Simulation summary

- BeAg2PbTe4 (#121): DFT (LDA) density of states within about 0.2 eV of the Fermi energy 0.505 states/eV per atom
- Ga3Al2P2N3 (R3m): DFT-PBEsol density of states within about 0.2 eV of the Fermi energy 0.087 states/eV per atom, Voigt–Reuss–Hill shear modulus 60.21 GPa, Young's modulus (Voigt–Reuss–Hill average) 155.5 GPa, second-order elastic constant C<sub>11</sub> 205.5 GPa, second-order elastic constant C<sub>12</sub> 78.48 GPa, second-order elastic constant C<sub>13</sub> 70.25 GPa
- ordered Mg<sub>0.5</sub>Cd<sub>0.5</sub>Sc<sub>4</sub>Zr (I4/mmm): vdW-DF2 volume per atom 24 A^3/atom
- Sc<sub>6</sub>NiPd<sub>2</sub>Zn<sub>3</sub> (Cmmm): DFT-PBEsol density of states within about 0.4 eV of the Fermi energy 0.729 states/eV per atom, Voigt–Reuss–Hill shear modulus 44.11 GPa, Young's modulus (Voigt–Reuss–Hill average) 115.4 GPa, highest phonon frequency at q = 0 for the cell used in the calculation 258.2 1/cm, Sc<sub>2</sub>PdZn–Sc<sub>2</sub>NiZn mixing energy (P4/mmm endmembers as reference) 6.256 meV atom⁻¹, Poisson's ratio ν<sub>H</sub> in the Hill approximation 0.308